First-principles data

With r²SCAN, we obtain for Pr4AsS3 (space group Pm-3m, No. 221) an energy of formation of -2.19 eV/atom.
With r2SCAN+rVV10, we obtain for Sr2AlSbO6 (space group I4/m, No. 87) an energy of formation of -2.87 eV/atom.
Calculations on Tm4NiHg (space group F-43m, No. 216) with r²SCAN yield an energy of formation of -0.41 eV/atom.
Calculations on Zr5CSb3 (space group P6_3/mcm, No. 193) with r²SCAN yield an energy of formation of -0.88 eV/atom.
Calculations on Fe5Co6Al (space group I4/mmm) with r²SCAN yield an energy of formation of -0.29 eV/atom.
Calculations on Li6TaNbTe8 (space group P-4m2) with r²SCAN yield an energy of formation of -0.81 eV/atom.
With r²SCAN, we obtain for ZrCu7Al5 (space group Imm2, No. 44) an energy of formation of -0.33 eV/atom.
Calculations on Heusler Ni2MnGe (space group Fm-3m) with r²SCAN yield an energy of formation of -0.29 eV/atom.
With r2SCANh, we obtain for double perovskite barium indium niobate an energy of formation of -2.92 eV/atom.
Calculations on KInSe2 (space group I-42d) with r²SCAN yield an energy of formation of -1.08 eV/atom.
With r²SCAN, we obtain for La5Pd2Ga3 (space group Cmcm, No. 63) an energy of formation of -0.69 eV/atom.
With r²SCAN, we obtain for Ba2ZnWO6 (space group Fm-3m) an energy of formation of -2.71 eV/atom.